Computed values

Bi6GeSe10 (R-3m) | r2SCAN with spin–orbit coupling (remark: The undoped crystal's own electrons and holes change the coefficient by 10 μV/K or more up to 10¹⁸ per cm³ at 300 K, up to 10¹⁹ at 600 K and up to 10²⁰ at 900 K, and the second set's often at heavier doping and lower temperature too. Those values, of which some even have their sign reversed, hang on the gap, and on giving electrons and holes the same relaxation time. r2SCAN usually makes a gap too narrow. HSE06 gives these bands a gap of 0.18 eV) | Seebeck coefficient along a at zero doping and T = 300 K -74 μV/K | Seebeck coefficient along a at zero doping and T = 600 K -81 μV/K | Seebeck coefficient along a at zero doping and T = 900 K -85 μV/K
Ba2 Bi2 S5 (#12), conduction-band electrons | HSE06 with spin–orbit coupling | (S²σ/τ)_max at T = 300 K 13 ×10¹⁰ W/(m K² s) | (S²σ/τ)_max at T = 600 K 27 ×10¹⁰ W/(m K² s) | (S²σ/τ)_max at T = 900 K 38 ×10¹⁰ W/(m K² s)
BaNpO4(OH)·H2O (#2), p-type carriers | r2SCAN with spin–orbit coupling (remark: The undoped crystal's own electrons and holes change the coefficient by 10 μV/K or more up to 10¹⁸ per cm³ at 900 K, and the second set's often at heavier doping and lower temperature too. Those values hang on the gap, and on giving electrons and holes the same relaxation time. r2SCAN usually makes a gap too narrow. HSE06 gives these bands a gap of 3.18 eV; The holes are so heavy that they may hop rather than move in bands, which the calculation assumes) | S (600 K, doping 1e+18 cm⁻³) 735 μV/K | S (600 K, doping 1e+19 cm⁻³) 537 μV/K | S (600 K, doping 1e+20 cm⁻³) 339 μV/K | S (600 K, doping 1e+21 cm⁻³) 141 μV/K
magnesium metagermanate ilmenite | r²SCAN | % change in a per 1% change in cell volume 0.28 | linear strain along c (%) per 1% increase in volume 0.43